Computed values

## SrAg2GaAl in Imm2
r²SCAN results
atomic volume: 22.1 Å³/atom

## Ag4HgGe2S7 in Cc
r²SCAN results
slope of Eg versus pressure: 42.5 meV/GPa
calculated volume deformation potential of the band gap aV: -2.14 eV
calculated V(∂Eg^dir/∂V): -2.90 eV
K: 50.2 GPa

## BaIrZn3 in P4/nmm
r²SCAN results
ħω_p: 4.42 eV
rms Fermi velocity ⟨v_F²⟩^(1/2): 5.81 ×10⁵ m/s
ρ0 × λ: 16.9 ×10⁻¹⁶ Ω m²
smallest intraband plasma frequency: 4.22 eV
maximum plasma frequency: 4.52 eV
resistivity scaling figure of merit ρλ for the best axis: 16.7 ×10⁻¹⁶ Ω m²

## Ba2Pd6SiSb in R-3m
r²SCAN results
atomic volume: 22.8 Å³/atom

## Ca2CoH5 in I4mm
r2SCAN shifted to the HSE06 gap results
calculated energy difference ΔE (absorption onset minus band gap): 0.23 eV
direct optical absorption onset E_onset at 10 μm⁻¹: 1.59 eV
α at 589 nm (direct transitions only): 22 per μm
ideal solar cell efficiency for a 0.5 μm thick absorber with direct absorption only: 26.0 %

## Mg2NbGa4 in I4/mmm
r²SCAN results
D(EF): 0.36 per eV per atom

## pyrochlore In2Ge2O7
r2SCAN shifted to the HSE06 gap results
n(0): 1.99
high-frequency relative permittivity: 3.94
n(589 nm): 2.02
Abbe number (νd): 34
direct optical absorption onset E_onset at 1 μm⁻¹: 3.99 eV
calculated energy difference ΔE (absorption onset minus band gap): 0.91 eV

## Ca5Ti2N6 in C2/c
r²SCAN results
Bader volume averaged over Ca sites: 13.6 Å3
Bader volume averaged over Ti sites: 8.8 Å3
Bader volume averaged over N sites: 20.3 Å3